At the DFT-HSE06 level, FeCsBr4 (space group P4/mmm, No. 123) shows a net magnetization of 0.00 Bohr magnetons per atom.